Calculated properties

| formula | space group | functional | calculated band gap [eV] | experiment |
|---|---|---|---|---|
| Sr4BiO6 | R-3c | HSE06 | 0.23 | - |
| TiSi2O6 | C2/c | HSE06 | 5.22 | - |
| Mg16Sn15SiAs16P16 | C2 | HSEsol | 1.79 | - |
| CuGaSnSe4 | I-4 | HSE06 | 1.41 | CuGaSnSe4 (tetragonal): band gap 1.42 eV |